[r2SCAN] trigonal hafnium zirconium nitride (HfZr2N3) (P-3m1): shear modulus μ = 159 GPa, E = 397 GPa, Poisson ratio = 0.25, density = 9.36 g/cc, inverse volume compressibility = 268 GPa, elastic anisotropy index Aᵁ = 0.43
[r2SCAN] cubic Ca4Rh intermetallic (Pm-3m): density of electronic states at εF = 0.74 per eV per atom